Calculated properties

| Crystal | Symmetry | Case | measured | Functional | Electron affinity [eV] |
|---|---|---|---|---|---|
| InBP2 | R3m | (11-20) face, 7.2 Å slab | - | PBE+D3(BJ) | 4.41 |
| TiO2 | Pnma | (001) face, 13.5 Å slab | TiO2 (phase not stated): electron affinity = 4.2 eV (approximate, solar cell photoanode) | PBE | 3.99 |